First-principles data

rev-vdW-DF2 gives the conversion of adsorbed CCCHCHO and adsorbed oxygen into adsorbed CCCHCO and adsorbed OH on Cu(111) (remark: this method missed its lab check) an E_a relative to separately adsorbed reactants of 1.42 eV.

rev-vdW-DF2 + harmonic transition-state theory predicts that outward nitrogen transport at the (111)-oriented iridium surface (most weakly bound atom of a 5.2 atoms/nm² N adlayer (3 per cell), the rest remaining adsorbed, from its most stable site at a depth of 2.15–4.3 Å to its most stable subsurface site within 2.15 Å of the surface) (remark: not checked against measurements) has a lg(k/s⁻¹) at 200 °C of -8.9, a lg(k/s⁻¹) at 300 °C of -5.0 and a lg(k/s⁻¹) at 400 °C of -2.3.

ωB97M-V//ωB97X-D3(BJ) gives the gas-phase dissociative ionization e⁻ + HNEt2 → CH3CH2NHCH2 + CH3⁺ + 2 e⁻ (parent molecule: diethylamine) a thermochemical threshold at 0 K of 13.19 eV.

harmonic transition-state theory on RPBE//rev-vdW-DF2 gives the reaction Co(EtCp)2* → Co(cyclo[C(CHCH3)CHCHCHCH])(EtCp)* + H* on Al/Co-terminated CoAl(110) (remark: the reactant is unbound in this method, so this means little) a log10 of the rate constant of the forward reaction in s⁻¹ at 200 °C of 5.7, a log10 of the rate constant of the forward reaction in s⁻¹ at 300 °C of 7.0 and a log10 of the rate constant of the forward reaction in s⁻¹ at 400 °C of 7.9.

HSE06 on r2SCAN geometries predicts that a Zn atom (bonded to 3 O; to 4 O without the defect; 2.39 Å from the defect) at an O vacancy holding one H (charge -1; as H on metal; the missing O was bonded to 3 In; nearest metals In at 1.5 Å, In at 2.1 Å, In at 2.4 Å, Zn at 2.4 Å and In at 3.6 Å) in amorphous indium zinc oxide with an atomic In:Zn ratio of 2:1 (remark: such values missed their lab check; a learned potential made the glass; it may ionize in a larger cell; metals trap two of the electrons, and in HSE06 such forms are almost never as stable as charge +1; includes a lasting rearrangement of the glass) has a ⁶⁷Zn C_Q of 46.5 MHz.

RPBE on r2SCAN geometries gives cobalt diffusing by the vacancy mechanism in trigonal Nb₂N [P-31m, no. 162] (substitutional on the Nb site, paired with a Nb vacancy, chemical potentials limited by the elemental phases or spontaneous vacancy formation, competing compounds neglected) (remark: the same calculation in r2SCAN missed its lab check; a lower path may be missing; diffusion in real samples may be far faster) a Nb-rich activation energy for diffusion via equilibrium vacancies of 4.90 eV and a N-rich activation energy for diffusion via equilibrium vacancies of 3.68 eV.

RPBE ΔSCF on r2SCAN+rVV10 geometries gives a C atom (bonded to 2 H and 2 C; one of 2 alike) of intact adsorbed (benzene)(1,3-cyclohexadiene)ruthenium on RuAl(110) (clean surface) (adsorbate coverage of 1.00 per nm²) (remark: not checked against measurements; partly dissociated, with a bond stretched by over 18%; at best metastable, as a reacted form is lower; the hole is probably overscreened in this small cell; a charge-transfer final state, so the main line may lie higher) a core-level C 1s binding-energy shift (relative to C bonded to 2 H and 2 C in gaseous Ru(C6H6)(chd), after adding the adsorbate-free surface's work function) of 0.36 eV.

HISS predicts that a pair made of a gallium vacancy and a scandium-for-gallium substitution in GaN (spin state with total moment 3 μB for defect charge 0 and 2 μB for defect charge -1) (remark: the spin is unsure; such barriers missed their lab check, and real ones can be far lower) has a Marcus barrier for electron capture in charge state 0 of 0.85 eV and a hole capture barrier from Marcus theory (initial charge state -1) of 0.35 eV.

HSE06 (partly with r2SCAN force constants) + T-matrix and Boltzmann transport gives a selenium-for-oxygen substitution in rhombohedral ZnInGaO₄ [R3m, no. 160] (ordered structure, O site coordinated by 1 Ga and 3 Zn, neutral charge state, defect concentration 1×10²⁰ cm⁻³) (remark: the same calculation in r2SCAN missed its lab check; the real, disordered material conducts heat much less well) an average phonon-defect scattering rate at 0.5 THz of 0.013 ns⁻¹, an average phonon-defect scattering rate at 1 THz of 0.29 ns⁻¹, an average phonon-defect scattering rate at 1.5 THz of 3.1 ns⁻¹, an average phonon-defect scattering rate at 2 THz of 60 ns⁻¹, an average phonon-defect scattering rate at 3 THz of 63 ns⁻¹ and an average phonon-defect scattering rate at 4 THz of 74 ns⁻¹.

DFT-r2SCAN gives a lithium-for-strontium substitution in cubic perovskite SrTiO₃ a Bader charge of the Li atom in charge state +1 of 0.93 e and a Bader charge of the Li atom in charge state -1 of 0.92 e.

DFT-r2SCAN gives MnP-type NiSi with B substituted on Si sites at the (011) twin boundary (one impurity atom per 0.66 nm²) (remark: not checked against measurements) an energy of the solute at its most stable segregation site minus that on a substitutional site in bulk NiSi of -0.19 eV.

LAK on r2SCAN geometries predicts that an O atom (bonded to 1 Ga and 3 Zn at 1.84 to 2.14 Å) in amorphous Ga-Zn oxide (Ga:Zn = 1:1) (defect-free, quenched sample 2) (remark: such values missed their lab check; a learned potential made the glass) has a ¹⁷O C_Q of 2.40 MHz.